With r2SCAN+U, we obtain for Ba2Fe2O5 (space group Imma) a maximum phonon frequency of 810 cm^-1, a highest zone-center longitudinal optical phonon frequency of 808 cm^-1, a mean vibrational frequency of 278 cm^-1, a TD derived from the average phonon frequency of 534 K, a largest phonon band gap of 63 cm^-1 and a zero-point vibrational energy of 51.7 meV per atom.

With r2SCAN meta-GGA, we obtain for wurtz-stannite Li2CdSiS4 a maximum phonon frequency of 565 cm^-1, a highest zone-center longitudinal optical phonon frequency of 565 cm^-1, a mean vibrational frequency of 269 cm^-1, a TD derived from the average phonon frequency of 516 K, a largest phonon band gap of 64 cm^-1 and a zero-point vibrational energy of 50.0 meV per atom.

With r2SCAN+rVV10, we obtain for monoclinic ScSb3S6 (space group P2_1/m, #11) a maximum phonon frequency of 371 cm^-1, a mean vibrational frequency of 186 cm^-1, a TD derived from the average phonon frequency of 356 K, a largest phonon band gap of 13 cm^-1, a zero-point vibrational energy of 34.5 meV per atom and a specific heat cv at 298 K of 0.382 J/(g K).

Calculations on Ca2YBiO6 (space group R3) with r2SCAN meta-GGA yield a maximum phonon frequency of 650 cm^-1, a highest zone-center longitudinal optical phonon frequency of 649 cm^-1, a mean vibrational frequency of 310 cm^-1, a TD derived from the average phonon frequency of 595 K, a largest phonon band gap of 82 cm^-1 and a zero-point vibrational energy of 57.6 meV per atom.

Calculations on trigonal KInBr3 (space group P-3, #147) with r2SCAN+rVV10 yield a maximum phonon frequency of 243 cm^-1, a mean vibrational frequency of 98 cm^-1, a TD derived from the average phonon frequency of 188 K, a largest phonon band gap of 27 cm^-1, a zero-point vibrational energy of 18.3 meV per atom and a specific heat cv at 298 K of 0.309 J/(g K).

With r2SCAN meta-GGA, we obtain for hexagonal Hf5GaSn3 (space group P6_3/mcm, #193) a maximum phonon frequency of 230 cm^-1, a mean vibrational frequency of 131 cm^-1, a TD derived from the average phonon frequency of 251 K, a largest phonon band gap of 0 cm^-1, a zero-point vibrational energy of 24.3 meV per atom and a specific heat cv at 298 K of 0.164 J/(g K).

Calculations on trigonal Sr2(CN2)F2 (space group P-3m1, #164) with r2SCAN meta-GGA yield a maximum phonon frequency of 2185 cm^-1, a highest zone-center longitudinal optical phonon frequency of 2185 cm^-1, a mean vibrational frequency of 389 cm^-1, a TD derived from the average phonon frequency of 745 K, a largest phonon band gap of 726 cm^-1 and a zero-point vibrational energy of 72.3 meV per atom.

Calculations on monoclinic AgCuGeSe3 (space group Cc, #9) with r2SCAN meta-GGA (remark: may be too low, without LO-TO splitting) yield a maximum phonon frequency of 289 cm^-1.

With r2SCAN meta-GGA, we obtain for LaNiBi (space group F-43m) a maximum phonon frequency of 150 cm^-1, a highest zone-center longitudinal optical phonon frequency of 145 cm^-1, a mean vibrational frequency of 103 cm^-1, a TD derived from the average phonon frequency of 198 K, a largest phonon band gap of 0 cm^-1 and a zero-point vibrational energy of 19.2 meV per atom.

Calculations on orthorhombic Na2GeO3 (space group Cmc2_1, #36) with r2SCAN meta-GGA yield a maximum phonon frequency of 868 cm^-1, a highest zone-center longitudinal optical phonon frequency of 868 cm^-1, a mean vibrational frequency of 338 cm^-1, a TD derived from the average phonon frequency of 648 K, a largest phonon band gap of 135 cm^-1 and a zero-point vibrational energy of 62.8 meV per atom.

Calculations on monoclinic Ti2O(PO4)2 (space group C2/m, #12) with r2SCAN meta-GGA yield a maximum phonon frequency of 1254 cm^-1, a highest zone-center longitudinal optical phonon frequency of 1254 cm^-1, a mean vibrational frequency of 500 cm^-1, a TD derived from the average phonon frequency of 959 K, a largest phonon band gap of 208 cm^-1 and a zero-point vibrational energy of 93.0 meV per atom.

With r2SCAN+rVV10, we obtain for orthorhombic Rb2PdTe2 (space group Immm, #71) a maximum phonon frequency of 202 cm^-1, a highest zone-center longitudinal optical phonon frequency of 202 cm^-1, a mean vibrational frequency of 94 cm^-1, a TD derived from the average phonon frequency of 181 K, a largest phonon band gap of 42 cm^-1 and a zero-point vibrational energy of 17.5 meV per atom.

With r2SCAN meta-GGA, we obtain for tetragonal Fe5Ni2 (space group I4/mmm, #139) a maximum phonon frequency of 313 cm^-1, a mean vibrational frequency of 211 cm^-1, a TD derived from the average phonon frequency of 404 K, a largest phonon band gap of 0 cm^-1, a zero-point vibrational energy of 39.2 meV per atom and a specific heat cv at 298 K of 0.401 J/(g K).

With r2SCAN meta-GGA, we obtain for triclinic Ba(AsF6)F (space group P-1, #2) a maximum phonon frequency of 742 cm^-1, a highest zone-center longitudinal optical phonon frequency of 742 cm^-1, a mean vibrational frequency of 308 cm^-1, a TD derived from the average phonon frequency of 591 K, a largest phonon band gap of 134 cm^-1 and a zero-point vibrational energy of 57.3 meV per atom.

Calculations on monoclinic Bi2O3 (space group P2_1/c, #14) with r2SCAN meta-GGA yield a maximum phonon frequency of 614 cm^-1, a highest zone-center longitudinal optical phonon frequency of 614 cm^-1, a mean vibrational frequency of 257 cm^-1, a TD derived from the average phonon frequency of 493 K, a largest phonon band gap of 0 cm^-1 and a zero-point vibrational energy of 47.8 meV per atom. Experimentally, Bi2O3 (α, P21/c) has a Debye temperature of 316 K.

With r2SCAN+rVV10, we obtain for skippenite (Bi2TeSe2) (space group R-3m) a maximum phonon frequency of 171 cm^-1, a mean vibrational frequency of 94 cm^-1, a TD derived from the average phonon frequency of 180 K, a largest phonon band gap of 0 cm^-1, a zero-point vibrational energy of 17.4 meV per atom and a specific heat cv at 298 K of 0.174 J/(g K).